wurtzite GaN with Gd on 16.7% of the cation sites ((0001) film at +1% biaxial strain, one quasi-random Ga40Gd8N48 cell) was studied in r2SCAN+rVV10, where its mean Bader charge of Ga equals 1.63 e, its mean Bader charge of Gd equals 1.91 e and its mean Bader charge of N equals -1.68 e. The model's 4 In atoms bonded to four O in the amorphous In2O3 in a stack of amorphous HfO2/amorphous In2O3 heterostructure was studied in PBEsol on HSE06 geometries (remark: atoms' shifts narrowly missed their lab check; one small model of the interface), where its mean initial-state In 3d binding-energy shift (relative to the mean line inside the amorphous In2O3) equals 0.24 eV, its lowest initial-state In 3d binding-energy shift (relative to the mean line inside the amorphous In2O3) equals 0.21 eV and its highest initial-state In 3d binding-energy shift (relative to the mean line inside the amorphous In2O3) equals 0.28 eV. SiCl2 adsorbed on Si-terminated PtSi(011) (axes b < a < c) was studied in rev-vdW-DF2 (remark: this method missed its lab check), where its adsorption energy (negative if bound) equals -2.11 eV and its formation energy (against HCl(g), SiH4(g) and H2(g)) equals -2.31 eV. dissociative electron attachment to gas-phase Pd(PF3) giving Pd⁻ + PF3 was studied in ωB97M-V//ωB97X-D3(BJ) (remark: not checked against measurements), where its thermochemical threshold energy at 0 K equals 1.50 eV. Within ωB97M-V//PBE0-D3(BJ), the gas-phase reaction Sn(OEt)4 + H2O → Sn(OH)(OEt)3 + EtOH (remark: not checked against measurements) is found to have a reaction enthalpy at 298 K of 5.8 kJ/mol, a Gibbs energy of reaction at 298 K and 1 bar of -6 kJ/mol, a Gibbs energy of reaction at 500 K and 1 bar of -16 kJ/mol and a Gibbs energy of reaction at 700 K and 1 bar of -26 kJ/mol. the gas-phase DI channel e⁻ + SbI3 → 2e⁻ + SbI2⁺ + I was studied in r2SCAN-D4//ωB97X-D3(BJ) (remark: not checked against measurements), where its thermochemical threshold energy at 0 K equals 9.81 eV. polar orthorhombic (Pca21) ZrO2 with Ce on 12.5% of the cation sites ((001) layer biaxially strained by -2%, one Zr28Ce4O64 quasirandom cell, no configurational averaging) was studied in GGA-PBEsol (remark: not checked against measurements), where its lattice constant a equals 5.184 Å, its lattice constant b equals 5.000 Å and its lattice constant c equals 5.204 Å. the gas-phase dissociative ionization e⁻ + ZnEt2(NCMe) → ZnEt(NCMe)⁺ + C2H5 + 2 e⁻ (NCMe: acetonitrile) was studied in B2GP-PLYP-D3(BJ)//ωB97X-D3(BJ) (remark: not checked against measurements), where its thermochemical threshold energy at 0 K equals 7.54 eV.